| Formula | Theory | Trap depth of the first electron [eV] | Lattice relaxation energy for the first electron [eV] |
|---|---|---|---|
| neighboring Sr–vacancy pair in HfO2 (4-fold vacancy site, Δμ(O) = −3 eV) | HSE06 hybrid DFT | 1.85 | 1.20 |